{"compound": "Ge5O6Sn", "system": "ultrathin sheet", "method": "DFT (PBE)", "mean NN distance [Å]": 2.010, "separation of the outermost nuclei along the surface normal [Å]": 2.265, "lattice parameter a [Å]": 4.182, "cell length b [Å]": 9.515, "mean Ge-site bond distance (CN = 4) [Å]": 2.115}
{"compound": "trigonal Cd2MgS3", "space_group": "P3m1", "system": "on the lattice of MgZn2S3", "method": "DFT (PBEsol)", "mean NN distance [Å]": 2.346, "mean Cd-site bond distance (CN = 4) [Å]": 2.391}
{"compound": "trigonal ordered BiTe0.5Se0.5", "space_group": "P3m1", "system": "on the lattice of Sb2TeSe", "method": "rVV10", "mean NN distance [Å]": 3.043, "average distance from the Bi site to its first coordination shell [Å]": 3.060}
{"compound": "SnSi3Ge4", "space_group": "P-4m2", "system": "+1.6% uniaxial strain along [001], other dimensions held", "method": "DFT (PBE)", "mean NN distance [Å]": 2.480, "shortest Ge nearest-neighbour distance [Å]": 2.453, "maximum first-shell Ge–neighbour separation r_max [Å]": 2.635}
{"compound": "monoclinic Cd2Pb3Se2Te3", "space_group": "Cm", "system": "on the lattice of Cd2Hg3Se2Te3", "method": "DFT (r2SCAN)", "mean NN distance [Å]": 2.755, "mean Pb-site bond distance (CN = 4) [Å]": 3.016}
{"compound": "clinosafflorite (cobalt diarsenide)", "system": "+3% shear strain between [010] and [001]", "method": "DFT (PBEsol)", "mean NN distance [Å]": 2.307, "shortest As nearest-neighbour distance [Å]": 2.274, "maximum first-shell As–neighbour separation r_max [Å]": 2.494}
{"compound": "monoclinic Nb2ReTa", "space_group": "P2/m", "system": "on the lattice of Nb2VRe", "method": "DFT (PBEsol)", "mean NN distance [Å]": 2.682, "mean Ta-site bond distance (CN = 8) [Å]": 2.728}
{"compound": "SeTeW", "system": "ultrathin sheet", "method": "DFT (PBE)", "mean NN distance [Å]": 2.619, "separation of the outermost nuclei along the surface normal [Å]": 3.496, "lattice parameter a [Å]": 3.437, "mean W-site bond distance (CN = 6) [Å]": 2.646}